Calculated properties

When a Ga atom (bonded to 4 O; 2.77 Å from the defect) at interstitial H (charge -1; as a hydroxyl; nearest metals Zn at 2.5 Å, Ga at 2.6 Å, Zn at 2.6 Å, Ga at 2.8 Å and In at 2.8 Å) in melt-quenched amorphous InGaZnO$_{4}$ (quench rate 270 K/ps) is calculated with r2SCAN meta-GGA (remark: such values missed their lab check; a learned potential made the glass; it may ionize in a larger cell; metals trap two of the electrons, and in HSE06 such forms are almost never as stable as charge +1), the ⁷¹Ga NMR quadrupolar coupling parameter C_Q is -20.0 MHz and the EFG asymmetry parameter η is 0.27.
We ran r2SCAN+rVV10 on the reaction PhNMe2 → C8H10N* + H* (by C-H scission; PhNMe2 = N,N-dimethylaniline) on clean W(110) (1.13 nm² periodic slab model) (remark: this method missed its lab check on barriers) and found that its E$_{a}$ from the adsorbed state is 0.83 eV and its E$_{TS}$ relative to the separated reactants is -2.96 eV.